Relaxed structures from a DFT study of Al(CH3)2Cl adsorbed on Al/Ni-terminated NiAl(110) precovered with 3.0 (EtCp) per nm²

They can include metastable forms and reference structures, such as a clean host or a free molecule. Learned potentials proposed many of the starting structures, and made any amorphous part.

A slab (Al57C37ClH51Ni56), relaxed in rev-vdW-DF2 with the first 56 atoms held:
202
Lattice="14.112 0 0 -4.704 11.6418 0 0 0 27.5" pbc="T T F"
Ni 0 0 6
Ni 7.056 0 6
Al 4.704 0.832 6
Al 11.76 0.832 6
Ni 2.352 1.663 6
Ni 9.408 1.663 6
Al 0 2.495 6
Al 7.056 2.495 6
Ni 4.704 3.326 6
Ni 11.76 3.326 6
Al 2.352 4.158 6
Al 9.408 4.158 6
Ni 0 4.989 6
Ni 7.056 4.989 6
Al -2.352 5.821 6
Al 4.704 5.821 6
Ni 2.352 6.652 6
Ni 9.408 6.652 6
Al 0 7.484 6
Al 7.056 7.484 6
Ni -2.352 8.316 6
Ni 4.704 8.316 6
Al 2.352 9.147 6
Al 9.408 9.147 6
Ni 0 9.979 6
Ni 7.056 9.979 6
Al -2.352 10.81 6
Al 4.704 10.81 6
Ni 3.528 0 8.037
Ni 10.584 0 8.037
Al 1.176 0.832 8.037
Al 8.232 0.832 8.037
Ni 5.88 1.663 8.037
Ni 12.936 1.663 8.037
Al 3.528 2.495 8.037
Al 10.584 2.495 8.037
Ni 1.176 3.326 8.037
Ni 8.232 3.326 8.037
Al -1.176 4.158 8.037
Al 5.88 4.158 8.037
Ni 3.528 4.989 8.037
Ni 10.584 4.989 8.037
Al 1.176 5.821 8.037
Al 8.232 5.821 8.037
Ni -1.176 6.652 8.037
Ni 5.88 6.652 8.037
Al 3.528 7.484 8.037
Al 10.584 7.484 8.037
Ni 1.176 8.316 8.037
Ni 8.232 8.316 8.037
Al -1.176 9.147 8.037
Al 5.88 9.147 8.037
Ni -3.528 9.979 8.037
Ni 3.528 9.979 8.037
Al 1.176 10.81 8.037
Al 8.232 10.81 8.037
Ni 14.093 0.003 10.039
Al -2.352 5.824 10.024
Ni 9.431 6.662 10.012
Al -0.016 7.475 10.011
Ni -2.391 8.295 10.037
Al 2.354 9.146 10.021
Al 9.399 9.136 10.015
Ni 7.067 9.984 9.99
Al 4.713 10.802 10.03
Ni 7.058 0.008 10.107
Al 4.691 0.794 10.11
Al 11.78 0.85 10.058
Ni 2.349 1.651 10.065
Ni 9.401 1.663 10.097
Al 0.009 2.494 10.096
Al 7.084 2.499 10.066
Ni 4.726 3.319 10.077
Ni 11.8 3.33 10.091
Al 2.361 4.146 10.096
Al 9.412 4.157 10.055
Ni -0.01 4.946 10.063
Ni 7.053 4.986 10.147
Al 4.712 5.812 10.142
Ni 2.358 6.617 10.052
Al 7.064 7.478 10.072
Ni 4.733 8.289 10.056
Ni 0.029 9.989 10.09
Al -2.324 10.794 10.079
Ni 10.619 5.062 11.939
Ni -1.242 6.685 11.945
Ni 1.163 8.309 11.903
Ni -3.591 9.891 11.936
Ni 3.523 9.94 11.931
Ni 5.903 11.639 11.935
Al 1.157 0.737 12.033
Ni 5.916 1.629 11.965
Ni 8.318 8.333 11.966
Ni 12.959 1.628 12.105
Al 3.548 2.458 12.068
Al 10.612 2.511 12.103
Ni 1.208 3.299 12.11
Ni 8.31 3.336 12.079
Al 5.876 4.135 12.125
Al 1.062 5.869 12.068
Al 8.316 5.882 12.074
Al 3.501 7.529 12.087
Al -1.193 9.107 12.055
Al 5.921 9.207 12.092
Al 8.207 10.745 12.123
Al 8.306 0.741 12.194
Al -1.222 4.244 12.247
Ni 3.365 5.077 12.162
Ni 5.964 6.764 12.157
Ni -1.223 11.589 12.221
Al 1.19 10.761 12.341
Al 10.589 7.487 12.684
C -0.001 1.655 13.981
H 6.386 1.927 13.95
C 7.491 1.921 14.009
C 3.741 6.208 14.033
C 12.753 2.125 14.138
C 5.442 4.57 14.144
C 3.99 4.788 14.1
C 6.056 5.907 14.12
C 5.045 6.923 14.112
C -0.78 10.53 14.106
C 0.9 2.806 14.191
C 8.294 3.107 14.244
H -1.278 9.553 14.196
H 0.258 0.656 14.35
C 3.212 0.1 14.431
H 7.874 4.099 14.392
H 2.129 0.157 14.492
C 8.236 0.806 14.529
H 11.94 1.484 14.463
C -1.282 3.534 14.483
H 7.049 6.101 14.527
H 2.857 6.657 14.492
H 1.258 8.596 14.462
H 1.893 2.651 14.614
C 0.07 3.91 14.595
H 3.292 4.098 14.572
H 1.249 5.711 14.624
H 4.465 8.957 14.593
H 3.149 11.435 14.622
C 0.577 10.631 14.675
H 5.841 3.804 14.818
H 6.178 8.597 14.84
H 12.015 4.129 14.888
C 9.455 2.681 14.97
H -2.251 6.964 14.956
C 10.855 7.382 15.014
C 5.162 8.178 14.954
H 9.492 5.582 15.119
C 4.091 0.906 15.22
C 9.409 1.3 15.161
C 1.278 9.402 15.222
H 8.207 10.653 15.193
C 0.522 5.172 15.257
C 10.564 8.746 15.311
H -2.834 9.565 15.293
C 5.295 0.236 15.38
H 10.187 3.347 15.427
H -0.339 5.847 15.376
C 9.677 6.622 15.396
H 2.346 9.622 15.399
H 5.94 11.222 15.451
H 3.841 1.873 15.659
C 9.236 8.866 15.744
C 8.685 7.569 15.771
C 10.305 0.465 16.02
H 6.129 0.595 15.981
H 7.668 7.334 16.078
C 8.53 10.133 16.12
H 11.201 1.04 16.301
C 4.876 7.873 16.433
H -0.415 8.602 16.365
C 0.633 8.906 16.525
H -3.813 11.378 16.48
H 2.019 4.219 16.551
C 1.144 4.882 16.632
H 3.837 7.54 16.577
H 7.597 9.879 16.652
H 5.533 7.074 16.811
H 1.174 8.036 16.926
C 9.359 11.093 16.979
H 7.912 4.463 17.057
H 1.473 5.815 17.112
H 5.03 8.767 17.053
H 3.994 11.058 17.081
H 13.507 0.377 17.191
C 9.592 0.018 17.306
H 0.405 4.405 17.291
H 0.637 9.692 17.294
Cl 11.553 4.631 17.452
Al 9.884 6.074 17.614
H 9.273 0.893 17.89
C 8.198 5.087 17.922
H 9.631 10.625 17.936
H 5.558 11.056 17.938
H 7.353 5.763 18.139
H -2.926 8.249 18.159
C 10.443 7.625 18.681
H 8.294 4.404 18.782
H 9.594 8.275 18.948
H 10.908 7.283 19.62

A slab (Al57C37ClH51Ni56), relaxed in rev-vdW-DF2 with the first 56 atoms held:
202
Lattice="14.112 0 0 -4.704 11.6418 0 0 0 27.5" pbc="T T F"
Ni 0 0 6
Ni 7.056 0 6
Al 4.704 0.832 6
Al 11.76 0.832 6
Ni 2.352 1.663 6
Ni 9.408 1.663 6
Al 0 2.495 6
Al 7.056 2.495 6
Ni 4.704 3.326 6
Ni 11.76 3.326 6
Al 2.352 4.158 6
Al 9.408 4.158 6
Ni 0 4.989 6
Ni 7.056 4.989 6
Al -2.352 5.821 6
Al 4.704 5.821 6
Ni 2.352 6.652 6
Ni 9.408 6.652 6
Al 0 7.484 6
Al 7.056 7.484 6
Ni -2.352 8.316 6
Ni 4.704 8.316 6
Al 2.352 9.147 6
Al 9.408 9.147 6
Ni 0 9.979 6
Ni 7.056 9.979 6
Al -2.352 10.81 6
Al 4.704 10.81 6
Ni 3.528 0 8.037
Ni 10.584 0 8.037
Al 1.176 0.832 8.037
Al 8.232 0.832 8.037
Ni 5.88 1.663 8.037
Ni 12.936 1.663 8.037
Al 3.528 2.495 8.037
Al 10.584 2.495 8.037
Ni 1.176 3.326 8.037
Ni 8.232 3.326 8.037
Al -1.176 4.158 8.037
Al 5.88 4.158 8.037
Ni 3.528 4.989 8.037
Ni 10.584 4.989 8.037
Al 1.176 5.821 8.037
Al 8.232 5.821 8.037
Ni -1.176 6.652 8.037
Ni 5.88 6.652 8.037
Al 3.528 7.484 8.037
Al 10.584 7.484 8.037
Ni 1.176 8.316 8.037
Ni 8.232 8.316 8.037
Al -1.176 9.147 8.037
Al 5.88 9.147 8.037
Ni -3.528 9.979 8.037
Ni 3.528 9.979 8.037
Al 1.176 10.81 8.037
Al 8.232 10.81 8.037
Al 4.711 0.835 10.003
Al -0.006 2.501 10.021
Al 7.058 2.49 10.003
Ni 11.772 3.326 9.996
Al 9.423 4.138 10.023
Ni 2.375 11.613 10.04
Ni 0.003 0.008 10.084
Al 11.745 0.817 10.075
Ni 9.433 1.63 10.065
Ni 2.348 1.678 10.113
Ni 4.682 3.32 10.068
Al 2.381 4.176 10.075
Ni -0.018 5.01 10.05
Ni 7.077 5.003 10.058
Al -2.334 5.836 10.062
Al 4.705 5.801 10.074
Ni 9.397 6.648 10.067
Ni 2.344 6.664 10.062
Al -0.014 7.49 10.125
Al 7.074 7.481 10.058
Ni -2.348 8.327 10.118
Ni 4.73 8.334 10.074
Al 2.342 9.138 10.075
Al 9.402 9.152 10.082
Ni -0.03 9.954 10.051
Ni 7.041 9.962 10.13
Al -2.389 10.819 10.072
Al 4.711 10.801 10.129
Ni 3.557 0.085 11.911
Ni 5.9 1.664 11.93
Ni 1.138 3.338 11.924
Ni 8.241 3.265 11.919
Ni 10.588 4.966 11.937
Ni 12.952 1.69 11.952
Ni 5.934 6.581 11.987
Al 3.589 7.454 12.023
Al 1.114 10.856 12.038
Al 8.202 0.857 12.106
Al 10.619 2.553 12.124
Al -1.199 4.107 12.135
Al 5.931 4.091 12.07
Al 1.163 5.807 12.057
Al 10.574 7.445 12.086
Ni 1.268 8.256 12.144
Ni 8.271 8.262 12.065
Al 5.893 9.102 12.137
Al -1.219 9.236 12.117
Ni -3.619 10.029 12.082
Ni 3.397 10.005 12.117
Al 8.209 10.864 12.12
Ni 10.575 0.104 12.183
Al 1.14 0.906 12.24
Al 3.597 2.498 12.212
Ni 3.578 4.97 12.171
Al 8.297 5.697 12.172
Ni -1.218 6.573 12.177
H 6.267 6.686 13.948
C 7.375 6.62 14.033
C 3.567 10.952 14.034
C 9.495 0.166 14.107
H 1.918 3.87 14.133
C -0.283 6.509 14.131
C 0.977 7.308 14.06
C -1.362 7.459 14.109
C 0.628 8.704 14.086
C -0.836 8.835 14.133
C 5.44 9.505 14.145
C 3.974 9.575 14.078
C 5.91 10.902 14.119
H -1.845 11.595 14.114
C 3.002 3.849 14.236
C 8.187 7.787 14.307
H 7.802 8.799 14.305
C -2.929 11.626 14.269
H -3.335 9.426 14.351
C -3.737 10.434 14.382
C 3.813 4.996 14.473
H -2.331 7.206 14.543
H 3.362 8.79 14.526
H 1.276 9.459 14.535
H 2.625 11.299 14.467
H 7.745 4.458 14.578
C 8.088 5.492 14.578
H 3.449 6.012 14.557
H 1.874 6.953 14.572
H 6.854 11.199 14.571
H 8.777 2.137 14.699
C 3.743 2.691 14.671
C 1.028 1.055 14.84
H 3.341 1.697 14.804
H 0.36 4.538 14.806
H -1.282 9.574 14.805
H 10.506 1.88 14.895
H -1.367 4.829 14.903
H 5.881 8.794 14.851
C 9.526 1.387 15.008
H 6.731 2.008 14.981
H 1.348 2.083 14.961
C -0.385 5.309 15.053
C 9.303 7.353 15.07
C 9.196 10.81 15.091
C 4.955 3.114 15.231
C 4.993 4.537 15.175
C 9.255 5.962 15.224
H 5.889 5.133 15.349
H 5.012 0.281 15.405
C -0.181 0.544 15.356
H 10.504 4.24 15.381
H 12.659 2.246 15.544
H 10.039 8.005 15.538
H 8.446 10.124 15.481
C 5.992 2.192 15.786
C 10.216 5.113 15.995
C 12.943 1.355 16.135
H 11.135 5.687 16.184
H 12.026 0.769 16.291
C 5.419 0.853 16.257
C 9.302 0.975 16.47
C -0.216 5.739 16.517
H 8.301 0.548 16.615
H 6.54 2.692 16.602
H 6.188 0.231 16.738
H 0.785 6.159 16.699
H 10.027 0.209 16.782
H -0.956 6.509 16.788
H 2.047 3.857 16.867
Cl 3.759 7.238 16.887
H 4.604 1 16.983
H 9.403 1.838 17.143
H 8.721 4.063 17.198
H -0.348 4.881 17.193
C 9.646 4.641 17.339
Al 4.289 5.116 17.261
H 0.288 2.394 17.401
C -0.63 1.798 17.503
C 2.741 3.99 17.711
H 10.372 4.009 17.873
H 6.755 5.642 17.862
H 12.737 2.406 18.039
H 3.065 2.985 18.03
H 9.4 5.498 17.982
H 13.722 0.924 18.127
C 5.943 5.058 18.325
H 6.321 4.038 18.505
H 2.163 4.428 18.542
H 5.751 5.506 19.314

A slab (Al57C37ClH51Ni56), relaxed in rev-vdW-DF2 with the first 56 atoms held:
202
Lattice="14.112 0 0 -4.704 11.6418 0 0 0 27.5" pbc="T T F"
Ni 0 0 6
Ni 7.056 0 6
Al 4.704 0.832 6
Al 11.76 0.832 6
Ni 2.352 1.663 6
Ni 9.408 1.663 6
Al 0 2.495 6
Al 7.056 2.495 6
Ni 4.704 3.326 6
Ni 11.76 3.326 6
Al 2.352 4.158 6
Al 9.408 4.158 6
Ni 0 4.989 6
Ni 7.056 4.989 6
Al -2.352 5.821 6
Al 4.704 5.821 6
Ni 2.352 6.652 6
Ni 9.408 6.652 6
Al 0 7.484 6
Al 7.056 7.484 6
Ni -2.352 8.316 6
Ni 4.704 8.316 6
Al 2.352 9.147 6
Al 9.408 9.147 6
Ni 0 9.979 6
Ni 7.056 9.979 6
Al -2.352 10.81 6
Al 4.704 10.81 6
Ni 3.528 0 8.037
Ni 10.584 0 8.037
Al 1.176 0.832 8.037
Al 8.232 0.832 8.037
Ni 5.88 1.663 8.037
Ni 12.936 1.663 8.037
Al 3.528 2.495 8.037
Al 10.584 2.495 8.037
Ni 1.176 3.326 8.037
Ni 8.232 3.326 8.037
Al -1.176 4.158 8.037
Al 5.88 4.158 8.037
Ni 3.528 4.989 8.037
Ni 10.584 4.989 8.037
Al 1.176 5.821 8.037
Al 8.232 5.821 8.037
Ni -1.176 6.652 8.037
Ni 5.88 6.652 8.037
Al 3.528 7.484 8.037
Al 10.584 7.484 8.037
Ni 1.176 8.316 8.037
Ni 8.232 8.316 8.037
Al -1.176 9.147 8.037
Al 5.88 9.147 8.037
Ni -3.528 9.979 8.037
Ni 3.528 9.979 8.037
Al 1.176 10.81 8.037
Al 8.232 10.81 8.037
Al 4.719 0.838 10.031
Ni 4.692 3.325 10.015
Ni 0.017 4.977 10.034
Al 4.67 5.819 10.041
Ni 2.357 6.658 9.999
Al -0.003 7.491 10.001
Al 7.035 7.476 10.031
Al 2.346 9.149 10.04
Al 9.402 9.16 9.985
Ni -0.001 0.051 10.072
Al 11.746 0.842 10.1
Ni 2.349 1.685 10.095
Al 0.009 2.515 10.111
Al 7.024 2.485 10.075
Al 2.346 4.197 10.092
Al 9.395 4.169 10.131
Ni 7.026 4.958 10.075
Al 11.746 5.823 10.051
Ni 9.431 6.646 10.063
Ni -2.324 8.345 10.065
Ni 4.692 8.337 10.076
Ni -0.022 9.989 10.124
Ni 7.005 9.99 10.066
Al -2.325 10.828 10.072
Al 4.704 10.839 10.052
Ni 2.348 11.617 10.077
Ni 9.428 1.709 10.152
Ni 11.722 3.312 10.163
Ni -1.143 6.71 11.906
Ni 1.076 8.334 11.915
Ni 8.254 8.339 11.898
Ni -3.569 9.95 11.894
Ni 3.625 0.046 12.017
Al 8.16 0.896 12.042
Al 3.476 2.637 12.012
Ni 5.81 6.645 11.955
Ni 3.543 9.968 11.995
Al 8.233 10.786 12.049
Ni 10.523 0.008 12.106
Al 1.242 0.746 12.114
Ni 5.749 1.671 12.11
Ni 12.934 1.668 12.089
Ni 8.052 3.381 12.093
Al -1.165 4.235 12.059
Al 5.761 4.182 12.106
Ni 10.631 5.109 12.144
Al 1.185 5.923 12.117
Al 8.169 5.906 12.054
Al 3.448 7.513 12.102
Al 10.583 7.557 12.136
Ni 1.187 3.486 12.165
Ni 3.547 5.118 12.172
Al 5.934 9.058 12.176
Al 1.24 10.779 12.173
Al 10.573 2.498 12.314
Al -1.263 9.135 12.529
H 3.705 0.167 13.799
C 4.822 0.411 13.826
C 8.228 4.543 13.889
C 9.479 5.351 13.941
C 4.541 11.366 13.897
C -0.909 2.495 14.008
C 8.6 3.161 14.04
C 4.015 9.998 13.994
C -0.388 1.164 14.071
C 1.418 2.639 14.132
C 0.224 3.447 14.1
C 10.575 4.434 14.103
C 1.066 1.224 14.153
C 5.961 11.317 14.2
H 8.616 0.55 14.262
C 10.057 3.046 14.319
H 7.306 4.938 14.327
H 13.17 0.308 14.449
H 4.615 2.583 14.44
H 12.24 2.745 14.431
H 9.474 6.349 14.387
C 5.14 9.175 14.384
H 3.037 9.799 14.419
H 0.78 9.96 14.431
H 11.223 0.535 14.549
C 5.169 1.651 14.516
H 7.901 2.465 14.507
H 2.35 3.014 14.547
H -0.654 5.409 14.489
C 0.97 11.031 14.463
H 11.486 4.753 14.611
H -2.402 6.784 14.573
H 2.182 7.872 14.631
C 6.28 9.96 14.573
H 1.64 0.476 14.705
H 5.085 8.134 14.689
C -1.318 8.76 14.72
Al 3.782 5.673 14.791
H -0.299 8.351 14.765
C 0.081 4.711 14.93
H 1.034 5.26 14.901
C -2.419 7.814 14.92
H 7.689 8.414 14.93
H 8.404 10.018 15.02
C 7.497 9.445 15.271
C 2.672 7.254 15.402
C 6.409 0.006 15.483
C 6.087 1.378 15.547
Cl 5.88 6.116 15.561
C -1.67 9.902 15.553
C 10.298 2.497 15.746
C -3.373 8.401 15.73
H -1.022 10.75 15.753
H 9.667 1.606 15.89
H 11.332 2.152 15.916
H 1.867 6.844 16.037
H 3.276 7.912 16.048
H 3.835 3.274 16.115
H 9.803 7.941 16.05
C -2.909 9.705 16.131
C 3.378 4.269 16.166
H 2.37 11.127 16.175
H 6.327 3.353 16.362
H -1.312 3.963 16.444
H 2.311 4.137 16.378
C -0.31 4.411 16.383
H -4.474 11.114 16.581
C 6.507 2.305 16.651
H 8.947 3.96 16.67
H 2.388 0.772 16.836
H 7.59 2.204 16.829
C 9.951 3.537 16.825
H 10.662 4.375 16.83
C 7.248 9.449 16.79
H 0.393 3.707 16.854
H 3.818 4.767 17.05
H -0.321 5.339 16.974
H 6.358 8.849 17.027
C -3.598 10.65 17.076
H 7.088 10.473 17.165
H 8.101 9.019 17.331
C 2.002 0.116 17.632
H 9.973 3.075 17.824
H 4.69 2.101 17.852
H -4.02 10.07 17.915
C 5.777 1.995 17.968
H -1.835 11.337 18.163
H 1.444 0.75 18.336
H 5.984 0.965 18.298
H 6.104 2.683 18.762

A slab (Al57C37ClH51Ni56), relaxed in rev-vdW-DF2 with the first 56 atoms held:
202
Lattice="14.112 0 0 -4.704 11.6418 0 0 0 27.5" pbc="T T F"
Ni 0 0 6
Ni 7.056 0 6
Al 4.704 0.832 6
Al 11.76 0.832 6
Ni 2.352 1.663 6
Ni 9.408 1.663 6
Al 0 2.495 6
Al 7.056 2.495 6
Ni 4.704 3.326 6
Ni 11.76 3.326 6
Al 2.352 4.158 6
Al 9.408 4.158 6
Ni 0 4.989 6
Ni 7.056 4.989 6
Al -2.352 5.821 6
Al 4.704 5.821 6
Ni 2.352 6.652 6
Ni 9.408 6.652 6
Al 0 7.484 6
Al 7.056 7.484 6
Ni -2.352 8.316 6
Ni 4.704 8.316 6
Al 2.352 9.147 6
Al 9.408 9.147 6
Ni 0 9.979 6
Ni 7.056 9.979 6
Al -2.352 10.81 6
Al 4.704 10.81 6
Ni 3.528 0 8.037
Ni 10.584 0 8.037
Al 1.176 0.832 8.037
Al 8.232 0.832 8.037
Ni 5.88 1.663 8.037
Ni 12.936 1.663 8.037
Al 3.528 2.495 8.037
Al 10.584 2.495 8.037
Ni 1.176 3.326 8.037
Ni 8.232 3.326 8.037
Al -1.176 4.158 8.037
Al 5.88 4.158 8.037
Ni 3.528 4.989 8.037
Ni 10.584 4.989 8.037
Al 1.176 5.821 8.037
Al 8.232 5.821 8.037
Ni -1.176 6.652 8.037
Ni 5.88 6.652 8.037
Al 3.528 7.484 8.037
Al 10.584 7.484 8.037
Ni 1.176 8.316 8.037
Ni 8.232 8.316 8.037
Al -1.176 9.147 8.037
Al 5.88 9.147 8.037
Ni -3.528 9.979 8.037
Ni 3.528 9.979 8.037
Al 1.176 10.81 8.037
Al 8.232 10.81 8.037
Al 4.711 0.84 9.999
Al -0.008 2.499 10.018
Al 7.055 2.495 10.002
Ni 11.767 3.326 9.996
Al 9.419 4.144 10.024
Ni -0.025 5.011 10.041
Ni -0.03 9.954 10.048
Ni 2.376 11.612 10.038
Ni 0.001 0.016 10.086
Al 11.741 0.819 10.079
Ni 9.432 1.635 10.067
Ni 2.348 1.68 10.111
Ni 4.677 3.32 10.071
Al 2.378 4.176 10.073
Ni 7.072 5.011 10.053
Al -2.34 5.839 10.058
Al 4.698 5.802 10.073
Ni 2.339 6.665 10.063
Ni 9.395 6.657 10.069
Al -0.017 7.494 10.123
Al 7.073 7.487 10.061
Ni -2.342 8.328 10.113
Ni 4.729 8.339 10.076
Al 2.339 9.138 10.075
Al 9.401 9.158 10.077
Ni 7.043 9.967 10.128
Al -2.388 10.825 10.074
Al 4.71 10.806 10.133
Ni 3.567 0.097 11.905
Ni 5.897 1.667 11.921
Ni 1.136 3.335 11.913
Ni 8.232 3.276 11.918
Ni 10.584 4.978 11.936
Ni 12.951 1.7 11.95
Al 1.147 5.802 12.046
Ni 5.92 6.588 11.979
Al 3.582 7.46 12.019
Al 1.113 10.862 12.037
Al 8.196 0.865 12.102
Al 10.614 2.565 12.131
Al -1.202 4.112 12.123
Al 5.918 4.107 12.065
Al 10.575 7.461 12.088
Ni 1.255 8.256 12.146
Ni 8.274 8.282 12.068
Al 5.893 9.113 12.137
Al -1.226 9.257 12.133
Ni -3.616 10.032 12.058
Ni 3.39 9.997 12.117
Al 8.207 10.879 12.125
Ni 10.56 0.12 12.197
Ni 3.514 4.99 12.166
Al 8.291 5.712 12.163
Ni -1.222 6.578 12.166
Al 1.149 0.911 12.275
Al 3.594 2.517 12.255
H 6.301 6.696 13.953
C 7.407 6.659 14.037
C 3.527 10.915 14.033
C 9.43 0.163 14.116
C -0.287 6.483 14.119
C 0.976 7.28 14.061
C -1.361 7.439 14.111
C 0.632 8.678 14.102
C -0.832 8.812 14.149
C 5.441 9.52 14.145
C 3.973 9.55 14.074
C 5.872 10.932 14.131
H 2.77 0.179 14.217
C 1.684 0.184 14.349
C 3.108 4.297 14.304
H 2.036 4.462 14.278
C 8.21 7.835 14.298
H 7.815 8.844 14.315
H -3.364 9.605 14.3
C -3.783 10.6 14.441
H 1.887 6.899 14.528
H -2.332 7.186 14.537
H 3.368 8.75 14.506
H 1.282 9.433 14.545
H 2.575 11.238 14.461
C 3.674 2.976 14.558
H 7.814 4.502 14.561
C 8.143 5.54 14.563
H 6.803 11.254 14.593
H 6.459 1.781 14.728
H 3.079 2.081 14.702
H 8.647 2.111 14.705
H 0.273 4.446 14.707
C 4.054 5.247 14.749
H 3.913 6.322 14.798
H 5.908 8.823 14.85
H -1.283 9.555 14.814
H -1.424 4.837 14.86
C 0.915 1.203 14.99
C 9.405 1.377 15.029
H 10.377 1.894 14.954
C -0.414 5.256 15.003
C 9.343 7.413 15.047
H 1.195 2.245 15.128
C 4.923 3.142 15.187
C 9.31 6.022 15.202
C 9.146 10.906 15.157
H 4.6 0.29 15.298
H 10.596 4.328 15.338
C 5.147 4.54 15.346
C 13.84 0.636 15.481
H 10.075 8.078 15.503
H 8.41 10.186 15.509
C 5.843 2.049 15.613
H 6.102 4.984 15.629
H 12.521 2.292 15.743
C 10.265 5.171 15.975
C 5.129 0.794 16.123
H 11.161 5.757 16.226
C 12.818 1.376 16.288
H 11.912 0.761 16.391
H 6.539 2.437 16.374
H 5.847 0.073 16.544
C 9.14 0.941 16.478
C -0.191 5.62 16.476
H 8.142 0.492 16.583
H 0.846 5.935 16.66
H 9.872 0.187 16.805
H -0.857 6.442 16.783
H 4.394 1.041 16.903
H 3.105 7.153 17
H 4.867 7.419 16.96
H 8.746 4.037 17.063
H -0.381 4.754 17.126
H 9.199 1.796 17.165
C 9.651 4.626 17.27
Al 4.389 4.925 17.506
C 4.058 6.877 17.483
H 0.12 2.37 17.631
C 13.325 1.754 17.688
Cl 2.599 3.702 17.697
H 10.365 3.982 17.805
H 9.363 5.449 17.941
H 12.559 2.317 18.243
H 13.572 0.851 18.266
H 6.836 4.745 18.358
H 6.036 3.159 18.505
H 4.024 7.275 18.51
C 5.882 4.246 18.592
H 5.667 4.45 19.655
